First-principles data

gaseous Ga(OH) (name: hydroxogallium) was studied in ωB97M-V//ωB97X-D3(BJ), where its ΔE for cation relaxation from the neutral equilibrium structure equals -0.08 eV.
Within ωB97M-V//ωB97X-D3(BJ), gaseous InH(NH3) (name: amminehydridoindium) is found to have a ΔE for cation relaxation from the neutral equilibrium structure of -0.27 eV.
Within ωB97M-V//ωB97X-D3(BJ), gaseous TiF4(NCMe) (name: (acetonitrile)tetrafluorotitanium) is found to have an energy change on relaxation and rearrangement of the cation after vertical ionization of -2.32 eV and a change in anion energy upon optimization from the neutral structure to loosely bound fragments of -1.58 eV.
gaseous ZnEt(tBu) (name: (tert-butyl)(ethyl)zinc) was studied in ωB97M-V//ωB97X-D3(BJ), where its ΔE for cation relaxation from the neutral equilibrium structure equals -0.54 eV.
Within ωB97M-V//ωB97X-D3(BJ), gaseous MoMeF2 (name: difluoro(methyl)molybdenum) is found to have a ΔE for cation relaxation from the neutral equilibrium structure of -0.39 eV and an energy change of the anion on relaxation from the neutral geometry of -0.28 eV.
Within ωB97M-V//ωB97X-D3(BJ), gaseous Bi(SiH3) (name: (silyl)bismuth) is found to have a ΔE for cation relaxation from the neutral equilibrium structure of -0.12 eV and an energy change of the anion on relaxation from the neutral geometry of -0.08 eV.
gaseous SeO2Cl2 (name: dichlorodioxoselenium) was studied in ωB97M-V//ωB97X-D3(BJ), where its ΔE for cation relaxation from the neutral equilibrium structure equals -0.64 eV and its energy change of the anion on relaxation from the neutral geometry equals -1.53 eV.
Within ωB97M-V//ωB97X-D3(BJ), gaseous Hf(SiH3)(OMe)3 (name: trimethoxo(silyl)hafnium) is found to have a ΔE for cation relaxation from the neutral equilibrium structure of -0.75 eV.
Within ωB97M-V//ωB97X-D3(BJ), gaseous MoCl(CO) (name: carbonylchloromolybdenum) is found to have a ΔE for cation relaxation from the neutral equilibrium structure of -0.42 eV.
gaseous NCl2 (name: nitrogen dichloride) was studied in ωB97M-V//ωB97X-D3(BJ), where its ΔE for cation relaxation from the neutral equilibrium structure equals -0.24 eV and its change in anion energy upon optimization from the neutral structure to loosely bound fragments equals -0.44 eV.
gaseous Pd(acac) (name: (acetylacetonato)palladium) was studied in ωB97M-V//ωB97X-D3(BJ) (remark: spin-contaminated), where its ΔE for cation relaxation from the neutral equilibrium structure equals -0.45 eV.
Within ωB97M-V//ωB97X-D3(BJ), gaseous SnBr (name: tin monobromide) is found to have a ΔE for cation relaxation from the neutral equilibrium structure of -0.08 eV and an energy change of the anion on relaxation from the neutral geometry of -0.14 eV.